DFT results

Sn3V2S7Se3 [P3m1, No. 156] by DFT-LDA -> average DOS within approximately ±0.4 eV of the Fermi level 0.419 states/eV per atom, spin polarization ratio near the Fermi energy 67.63 %, largest on-site spin moment 1.133 μ_B
GaMnSi [I4/mmm, No. 139], biaxial ε∥ = +1%, (001) plane by SG4 -> cell volume per atom 13.3 Å³ per atom